First-principles data

single W adatom on the Ru(0001) surface whose outermost layer is one-quarter Cu
functional: r2SCAN+rVV10
remark: the program warned about an electronic state; the slab's magnetism may be an artefact; the added element's arrangement is assumed
distance to the nearest Ru atom (at its lowest site): 2.33 Å
height above the clean surface's outermost atom (at its lowest site): 1.55 Å
Bader charge (at its lowest site): 0.50 e
magnitude of its Hirshfeld spin moment (at its lowest site): 0.01 μB

MgZnO2 (Pmc21) with Nb on 3.12% of the Mg sites (6.6×10²⁰ cm⁻³), ordered alloy, periodic array of neutral dopants, at the undoped r2SCAN lattice
functional: r2SCAN meta-GGA
remark: the same calculation in HSE06 missed its lab check
change from spin-orbit coupling in the optical effective mass (undoped host with as many electrons in rigid bands): 0.0 %

zinc blende BN, interstitial H atom, net spin 1 μB at charge 0 and 0 μB at charge -1, in a metastable form at charge -1
functional: HISS
remark: such values missed their lab check
relaxation energy (charge 0, from the geometry of charge -1): 1.29 eV
Huang Rhys factor (charge 0, from the geometry of charge -1): 10
effective phonon energy (charge 0, along the 0/-1 configuration coordinate): 123 meV
relaxation energy (charge -1, from the geometry of charge 0): 1.16 eV
Huang Rhys factor (charge -1, from the geometry of charge 0): 8.5
effective phonon energy (charge -1, along the 0/-1 configuration coordinate): 133 meV

clean Mo(110), C atom (bonded to O and 2 C, and to Mo of the surface; one of 2 alike) of intact adsorbed 2,2,6,6-tetramethyl-3,5-heptanedione (enol), coverage 0.65 per nm²
functional: r2SCAN ΔSCF on r2SCAN+rVV10 geometries
remark: its lab check passed, but had no case like this
core-level C 1s binding energy (from the Fermi level, calibrated to one measured line): 285.15 eV

CuAu-I AlAs2Ga, vanadium dopant on a Ga site, an ordered alloy
functional: r2SCAN meta-GGA
Bader charge of the V atom (defect charge 0): 1.24 e
Bader charge of the V atom (defect charge -1): 1.12 e

hexagonal MoP (P-6m2, hexagonal), In in solid solution, rich limits set by the pure elements or spontaneous vacancies, ignoring other compounds
functional: optB86b-vdW on r2SCAN geometries
remark: not checked against measurements
equilibrium activation energy of diffusion as an interstitial, from its most stable site (Mo-rich): 7.73 eV
equilibrium activation energy of diffusion as an interstitial, from its most stable site (P-rich): 7.06 eV

α-cristobalite SiO2(101) with a single-silanol density of 4.9 nm⁻², band of the antisymmetric N-C stretch of CH2 bonded to C and N (mixed with the rock of CH3 bonded to C; 3 modes per cell) at the reacting site after the step O-H* + Hf(NEt2)4 → O-Hf(NEt2)3* + HNEt2, 1.6 nm² cell
functional: rev-vdW-DF2
remark: the product may have lower forms
mean length of the stretching bonds: 1.468 Å

Tc-substituted 2H-WS2 (P63/mmc, 4.17% of W replaced, N_Tc = 7.7×10²⁰ cm⁻³), bulk layered crystal, periodic array of neutral dopants, at the undoped r2SCAN+rVV10 lattice, site symmetry mm2, no spin-orbit coupling
functional: r2SCAN on r2SCAN+rVV10 geometries
remark: not checked against measurements; another form is close in energy, and other methods may prefer it
mean energy of the lowest minority-spin Tc d level in the conduction band (above the valence band edge): 1.39 eV
bottom of the lowest minority-spin Tc d level in the conduction band (above the valence band edge): 1.04 eV
top of the lowest minority-spin Tc d level in the conduction band (above the valence band edge): 1.58 eV
filling of the lowest minority-spin Tc d level in the conduction band: 0.0 %
share on Tc of the lowest minority-spin Tc d level in the conduction band: 32 %

amorphous CaMgSi2O6, one H2O molecule, at one cell's lowest site, centred 2.16 Å from the nearest atom of the undisturbed glass, closest contact H to O 1.51 Å
functional: PBE0-D3(BJ) on r2SCAN+rVV10 geometries
remark: not checked against measurements; a learned potential made the glass; bonds of the glass change; for the intact gas, which may also react with the glass
solution energy (from the free gas, negative if bound): -0.94 eV

Nb at the coincidence interface of Ru(0001) with β-Si3N4(0001), one solute atom per 1.58 nm², matched at 25:3 surface cells, rotated by 30°, Si3N4 strained by 2.6% and 2.6%
functional: RPBE
remark: not checked against measurements; an idealized interface, with no sites tried inside the Si3N4
segregation energy from a substitutional site in bulk Ru (negative if bound) (most stable site): -1.05 eV

reaction Al(acac)* → Al* + acac* on Al/Cu-terminated η2-CuAl(001) (axes b < c < a), acac: acetylacetonate
functional: rev-vdW-DF2
remark: this method missed its lab check; DFT didn't follow the whole path
activation barrier from the adsorbed reactant: 1.23 eV

monoclinic HfO2(001) after fluorination, with 7.6 F atoms/nm² in bridge sites, surface Hf atom (bonded to 5 O and 2 F, and to F of the adsorbate; 1.3 Å below the adsorbate-free surface's top heavy atom) beside reacted NF3 (split into NO (with O from the slab, with no bond to the surface) and 3 × F (on Hf)), coverage 0.95 per nm²
functional: r2SCAN ΔSCF on r2SCAN+rVV10 geometries
remark: its lab check passed, but had no case like this; one of several forms of this termination; the surface is metastable, as it has a lower form; other products may be lower; less sure for a transition metal in a compound
core-level Hf 4f7/2 binding-energy shift (relative to the substrate's own line): 0.48 eV
initial-state part of the Hf 4f7/2 shift (relative to the substrate's own line): 0.22 eV
final-state (screening) part of the Hf 4f7/2 shift (relative to the substrate's own line): 0.26 eV